Simulation summary

We ran rev-vdW-DF2 on the surface reaction CCHCHCHC* + O* ⟶ CCHCHCC* + OH* on the Mo(110) slab (remark: this method missed its lab check) and found that its activation energy Ea (reference: reactants adsorbed separately) is 1.69 eV.
We ran RPBE//rev-vdW-DF2 on the reaction Ru(acac)* + O* → Ru* + CH3C(O)2CHC(CH3)O* on Ru(10-15) (acac: acetylacetonate) (remark: a much lower path may exist) and found that its activation energy Ea (reference: reactants adsorbed separately) is 2.36 eV.